Formula  Space group  System  Functional  Result
HgFe2O4  #227  -  r2SCAN+U  bulk elastic modulus 165 GPa
NaN4  #141  face: (0 0 1)  a learned potential, on slabs that it relaxed and DFT didn't  area-weighted surface energy of the Wulff shape (MLIP-relaxed slabs, no DFT relaxation) 0.19 J m⁻²; fractional contribution of the dominant facet family to the Wulff surface area, using MLFF-relaxed rather than DFT-relaxed slabs 35 %; flatness of the Wulff construction from slabs optimized with a machine-learned interatomic potential and not with DFT 1.74; elongation of the Wulff polyhedron based on surface slabs relaxed by a machine-learned force field instead of DFT 1; sphericity Ψ of the Wulff construction from slabs optimized with a machine-learned interatomic potential and not with DFT 0.89; area fraction of {001} facets in the Wulff shape (MLIP-relaxed slabs, no DFT relaxation) 19 %
CsAc3SbAsTe2  P2/m  -  HSE06  computed smallest direct band-gap energy E_g,dir 0.98 eV; computed E_gap with SO coupling 0.72 eV
Ni3Pt7B  Cmcm  (001) surface, slab: large  r²SCAN  H2O adsorption energy (r2SCAN) -0.51 eV